DFT results

crystal	system	method	remark	(+2/+1) charge transition level above the VBM of Si0.5Ge0.5 [eV]	(+2/0) charge transition level above the VBM of Si0.5Ge0.5 [eV]	(+1/0) charge transition level above the VBM of Si0.5Ge0.5 [eV]
O vacancy near the interface of SiO2 on a Si0.5Ge0.5(001) layer strained to the Si lattice	interface 1, depth 0.4 Å into a-SiO2, 2 silicon neighbors	TASK	one site in one model; one charge is only metastable; the same calculation in HSE06 missed its lab check	-0.28	-1.93	-3.58